DFT results

compound	symmetry	case	measured	method	result
AlMo4Nb5	P4/mmm, #123	-	-	DFT (PBEsol)	elastic stiffness constant C33 319.3 GPa; elastic stiffness constant C44 63.19 GPa; ν_H 0.333; longitudinal wave velocity of the polycrystalline aggregate 5.944 km/s; S-wave velocity of the polycrystalline material 2.971 km/s; Debye temperature (elastic) 390.9 K
heazlewoodite-type Ni3Se2	-	(10-10) slab, 5.1 Å film	-	MS1	calculated bandgap energy 0.00 eV
CuIr3La4	Pmm2, #25	-	-	r2SCAN meta-GGA	lattice parameter a 4.028 Å; lattice parameter b 4.360 Å; c-axis lattice parameter 11.04 Å
In4Cu2AuNi5	P3m1, #156	-	-	HSE06 hybrid DFT	average DOS within approximately ±0.4 eV of the Fermi level 0.353 states/eV per atom
Mo2BC	Cmcm, #63	(100) slab, 7.7 Å film	bulk Mo2BC (Cmcm): band gap = 0 eV (a metal, no gap)	HSE06 hybrid DFT	calculated bandgap energy 0.00 eV
MnCd4S4Se	I-4, #82	-	-	r2SCAN meta-GGA	magnetic moment per atom 0.50 μB per atom
Y4GeSnSe2	I-4m2	neutral Se-on-Ge antisite, 32-atom cell, from the pure elements	-	r2SCAN meta-GGA	energy of formation -2.28 eV
Mg3BN3	P6_3/m, #176	(0001) slab, 11.2 Å film	-	DFT (PBEsol)	γ_surf 0.78 J/m2
Ga6Ir2Zr3Hf	R3m, #160	-	-	PET-OMat-S (machine-learned potential)	S-wave velocity of the polycrystalline material 2.615 km/s; Debye temperature (elastic) 337.4 K
PtCaSiGe2	I4mm, #107	-	-	DFT (PBEsol)	enthalpy of formation -0.64 eV atom⁻¹
HfFeNiSi2	I-4m2	(100) surface, 3.7 Å film	-	PBEsol+DMFT	highest long-lived on-site d-electron moment in the paramagnetic (PM) phase 0.618 Bohr magnetons; largest instantaneous d-shell magnetic moment 1.817 Bohr magnetons; quasiparticle mass renormalisation 1.516
WTiSi4	C2/m, #12	(100) slab, 13.6 Å film	-	optPBE-vdW	electron work function 4.67 eV